Simulation summary

a stack of two identically oriented SnSe2 monolayers in the AbC BcA arrangement (sites lettered from the bottom, anions in capitals) was studied in optB86b-vdW (remark: not checked against measurements; sensitive to the choice of valence shells), where its energy relative to AbC AbC stacking equals 35.02 meV per unit cell and its interlayer spacing between the facing atomic planes equals 3.124 Å.

1L HfSe2 on 1L ZrSe2 in parallel orientation with AbC BcA registry (sites lettered from the bottom, anions in capitals, strained to a common lattice) was studied in DFT-LDA (remark: not checked against measurements; rough, as the gap is nearly or fully closed), where its energy relative to AbC AbC stacking equals 51.70 meV per unit cell, its interlayer spacing between the facing atomic planes equals 3.067 Å, its electrostatic potential step (vacuum above minus below) equals 28.8 mV, its interlayer shear mode of rigid layers equals 6.8 cm-1 and its interlayer breathing mode of rigid layers equals 29.4 cm-1.

Within rev-vdW-DF2, a parallel bilayer of ZrSe2 midway between AbC AbC and AbC BcA stacking (sites lettered from the bottom, anions in capitals) (remark: not checked against measurements; sensitive to the choice of valence shells) is found to have an energy relative to AbC AbC stacking of 35.55 meV per unit cell and an interlayer spacing between the facing atomic planes of 3.150 Å.